DFT results

Task: estimate the r2SCAN+U result for iron titanium vanadium oxide (FeTiV4O12) (C2, No. 5).
Answer: mean Fe spin magnetic moment including the spin polarization it induces 4 μB